Simulation summary

crystal	system	theory	remark	adsorption energy for molecular (undissociated) adsorption, negative if favourable [eV]
amorphous HfO2 surface bearing 6.7 OH groups per nm²	GaCl3 adsorbed on a full inhibitor layer of aniline (bound by aniline + OH* → C6H6N* + H2O; 4.2 per nm²), less one molecule per cell,, 1.19 nm² supercell	ωB97M-V//r2SCAN+rVV10	not checked against measurements; one patch of a glass that a learned potential made	-1.17
amorphous MoO3 with an OH density of 4.1 nm⁻², as a model of native Mo oxide	dimethylbis(methylcyclopentadienyl)hafnium adsorbed, 1.46 nm² supercell	rev-vdW-DF2//r2SCAN+rVV10	not checked against measurements; one patch of a glass that a learned potential made	-0.80
bare amorphous Al2O3	(1-ethyl-1,4-cyclohexadiene)(ethylbenzene)ruthenium adsorbed, 1.11 nm² cell	r2SCAN+rVV10	crowded by its periodic images; includes a rearrangement of the surface; one patch of a glass that a learned potential made	-1.79
bare Pt(111)	tetrakis(dimethylamido)hafnium adsorbed on a full inhibitor layer of butylphosphonic acid (bound by BuPO3H2 → PC4H10O3* + ½ H2; 4.8 per nm²), less one molecule per cell,, 1.67 nm² cell	r2SCAN+rVV10	not checked against measurements; the reference layer relaxed to a lower form	-1.35
Mo(110) with a (2×1) overlayer of 0.5 ML O in threefold hollow sites	tetrakis(dimethylamido)hafnium adsorbed on a full inhibitor layer of aniline (bound by aniline → C6H6N* + ½ H2; 3.9 per nm²), less one molecule per cell,, 1.82 nm² supercell	r2SCAN+rVV10	not checked against measurements	-0.92
hydroxylated m-ZrO2(-111), bridging OH coverage 4.5 nm⁻²	MoCl5 adsorbed on a full inhibitor layer of ethanol (bound by EtOH + OH* → C2H5O* + H2O; 4.5 per nm²), 1.33 nm² supercell	r2SCAN+rVV10	not checked against measurements	-0.64
bare copper(111)	bis(cyclopentadienyl)dimethylhafnium adsorbed on a full inhibitor layer of 3-hexyne (bound by hexyne → C6H9* + ½ H2; 2.7 per nm²), less one molecule per cell,, 1.48 nm² supercell	optB88-vdW//r2SCAN+rVV10	not checked against measurements	-1.16
W(110) with a (2×1) overlayer of 0.5 ML O in threefold hollow sites	tricarbonyl(trimethylenemethane)ruthenium adsorbed, 1.13 nm² supercell	optB88-vdW//r2SCAN+rVV10	not checked against measurements; a bond of the adsorbed molecule is much longer than in the gas; a lower, reacted state exists	-0.75
bare (100) face of TiN	Mo(CO)6 adsorbed on a full inhibitor layer of benzotriazole (bound by benzotriazole → C6H4N3* + ½ H2; 5.0 per nm²), less one molecule per cell,, 1.78 nm² supercell	r2SCAN+rVV10	not checked against measurements	-0.39
amorphous SiO2 surface bearing 4.1 OH groups per nm²	SiH2I2 adsorbed on a full inhibitor layer of (dimethylamino)trimethylsilane (bound by SiMe3(NMe2) + H* → SiC3H9* + C2H7N; 2.8 per nm²), 1.45 nm² supercell	HSE06-D3(BJ)//r2SCAN+rVV10	not checked against measurements; one patch of a glass that a learned potential made; the slab has a lower form	-0.61
bare cubic TaN(100), distorted	butanal adsorbed, 1.54 nm² cell	r2SCAN+rVV10	not checked against measurements; a bond of the adsorbed molecule is much longer than in the gas; its electronic state is in doubt; the ideal slab's distortion is peculiar to this cell	-2.88
rutile SnO2(110) with 4.7 nm⁻² terminal OH and 4.7 nm⁻² bridging OH	MoCl5 adsorbed on a full inhibitor layer of (dimethylamino)trimethylsilane (bound by SiMe3(NMe2) + H* → SiC3H9* + C2H7N; 2.3 per nm²), less one molecule per cell,, 1.29 nm² supercell	rev-vdW-DF2//r2SCAN+rVV10	not checked against measurements; sensitive to the slab's thickness	-1.13